- BaPr2NiO5 (Immm): r²SCAN+U (remark: 4f levels left out) calculated min. direct gap 2.74 eV
- Hf₆C (P3̄1m): r²SCAN mean atomic volume 20.1 Å³ per atom